Computed values

Task: estimate the SevenNet-0 (machine-learned potential) result for Al3 Ca1 Ir2 (P4/mmm, #123) (remark: doubtful: it relaxed to a cell whose proportions differ from the given one's by over 8%; without LO-TO splitting).
Answer: top optical phonon 348 cm⁻¹

Q: What does GGA-PBEsol give for Al3 Cu1 Pd2 (P-3m1, #164) (remark: without LO-TO splitting)?
A: The top optical phonon is 295 cm⁻¹.

Q: What does r²SCAN give for GeC (germanium carbide) (R-3m, #166) (biaxially strained by -1% in the (0001) plane) (remark: without LO-TO splitting)?
A: The top optical phonon is 940 cm⁻¹.

Q: What does r²SCAN give for Al1 W4 (I4/m, #87) (remark: without LO-TO splitting)?
A: The top optical phonon is 317 cm⁻¹.

Task: estimate the r²SCAN result for As5 Ga4 In2 P1 (Pmm2, #25) (-3.6% uniaxial deformation along [001]) (remark: without LO-TO splitting).
Answer: top optical phonon 363 cm⁻¹

Task: estimate the PET-OMAD-S (machine-learned potential) result for Ir2 Pd1 Zn3 (Cmmm, #65) (remark: without LO-TO splitting).
Answer: top optical phonon 236 cm⁻¹

Task: estimate the PET-OMAD-S (machine-learned potential) result for O2 Rb1 Sc1 (P6<sub>3</sub>/mmc, #194) (under 3 GPa pressure) (remark: without LO-TO splitting).
Answer: top optical phonon 608 cm⁻¹

Q: What does r²SCAN give for MgZn3S3Se (Amm2) (remark: without LO-TO splitting)?
A: The top optical phonon is 357 cm⁻¹.

Q: What does GGA-PBEsol give for CuBiS2 (R-3m) (remark: without LO-TO splitting)?
A: The top optical phonon is 431 cm⁻¹.

Task: estimate the HSE result for Sc2CuPd (Fm-3m) (on the lattice of Sc2PtPd) (remark: without LO-TO splitting).
Answer: top optical phonon 244 cm⁻¹

Task: estimate the r²SCAN result for As3 Ga8 P1 Sb4 (R3m, #160) (remark: without LO-TO splitting).
Answer: top optical phonon 350 cm⁻¹

Q: What does PET-MAD-S 1.6 (machine-learned potential) give for Al4 As1 Bi2 Sb1 (P2/m, #10) (remark: without LO-TO splitting)?
A: The top optical phonon is 264 cm⁻¹.

Q: What does r²SCAN give for Ag1 Br6 Ca2 Li1 (R3, #146) (remark: without LO-TO splitting)?
A: The top optical phonon is 228 cm⁻¹.

Q: What does GGA-PBEsol give for Al2 As1 O8 Ta1 (Cmmm, #65) (remark: without LO-TO splitting)?
A: The top optical phonon is 882 cm⁻¹.

Task: estimate the r²SCAN result for Al<sub>2</sub>CO (aluminum monoxycarbide) (I-42d, #122) (remark: without LO-TO splitting).
Answer: top optical phonon 830 cm⁻¹

Task: estimate the GGA-PBEsol result for Cd1 Mg1 O4 Zn2 (R3m, #160) (remark: without LO-TO splitting).
Answer: top optical phonon 583 cm⁻¹